First-principles data

Cd1 Se2 Zn1 (P3m1, No. 156), +0.5% uniaxial strain along [0001] | PBEsol | mean transverse strain ε_trans: -0.156 %
Fe1 Ni2 Pd1 (R3m, No. 160), -1% uniaxial strain along [0001] | r²SCAN | mean transverse strain ε_trans: 0.277 %